Calculated properties

When LaY₂Cu₄Ga₂ in C2/m is calculated with DFT (r2SCAN), the La 5d electron count per atom (filled states) is 2.3, the band center ε_5d − EF of occupied La states is -1.98 eV, the La 4f electron count per atom (filled states) is 0.2, the band center ε_4f − EF of occupied La states is -1.85 eV, the Y 4d electron count per atom (filled states) is 2.0 and the band center ε_4d − EF of occupied Y states is -2.01 eV.
When Tl3US4 in Cmmm is calculated with r²SCAN+rVV10, the S 3p electron count per atom (filled states) is 4.4 and the occupied S 3p band centre relative to the VBM is -2.60 eV.